Calculated properties

## the gas-phase dissociative electron attachment e⁻ + TeO2F2 → TeO2F⁻ + F
r2SCAN-D4//ωB97X-D3(BJ) results
remark: not checked against measurements
thermodynamic threshold energy at 0 K: -0.79 eV